Simulation summary

Calculations on a Ga atom (neighbours O at 1.83, 1.91 and 1.92 Å; H at 1.53 Å; nearest metal Ga at 3.16 Å; 1.53 Å from the defect) at an O vacancy with one H 4.1 Å away (charge -1; as H on metal; the missing O was bonded to 1 In and 2 Ga; the metals nearest to the vacant site are In at 1.6 Å, In at 1.6 Å, In at 2.9 Å, In at 3.2 Å and Ga at 3.5 Å) in amorphous In-Ga oxide (In:Ga = 2:1) with r2SCAN (remark: such values missed their lab check; a learned potential made the glass; metals trap two of the electrons, and in HSE06 such forms are almost never as stable as charge +1) yield a ⁷¹Ga quadrupolar coupling constant C_Q of -34.5 MHz and a quadrupole asymmetry parameter η of 0.23. With r2SCAN with semicore states, we obtain for a Ga atom (bonded to 4 O at 1.82 to 1.90 Å) in amorphous In-Ga-Zn-O (In:Ga:Zn = 2:3:1) (defect-free, quenched sample 3) (remark: such values missed their lab check; a learned potential made the glass; the sign means little, as η is near 1) a ⁷¹Ga quadrupolar coupling constant C_Q of 14.2 MHz. Calculations on a Ga atom (bonded to 4 O at 1.82 to 1.88 Å) in amorphous In-Ga-Zn-O (In:Ga:Zn = 10:1:1) (defect-free, quenched sample 6) with LAK on r2SCAN geometries (remark: such values missed their lab check; a learned potential made the glass) yield a ⁷¹Ga quadrupolar coupling constant C_Q of 12.1 MHz. With LAK on r2SCAN geometries, we obtain for a Ga atom (bonded to 4 O at 1.80 to 1.88 Å) (the lower in coupling of 2 such) in amorphous InGaO_x (In/Ga = 1/5) (defect-free, quenched sample 3) (remark: such values missed their lab check; a learned potential made the glass) a ⁷¹Ga quadrupolar coupling constant C_Q of -13.2 MHz.